Q: What does r²SCAN give for indium aluminum oxide (InAlO3) [#160] (P = 12 GPa)?
A: The calculated band gap is 3.27 eV.